Calculated properties

interstitial B at the coincidence interface of Pnma NiSi(010) with Ta-terminated WC-type TaN(0001), 1 solute per 1.42 nm², 5:19 surface unit cell match, twist angle 7.4°, TaN strain 3.5% and -3%
functional: DFT-r2SCAN
remark: not checked against measurements; an idealized interface, with no sites tried inside the TaN
segregation energy for the energetically preferred site, interstitial solute in bulk NiSi as reference (negative = stable segregation): -2.16 eV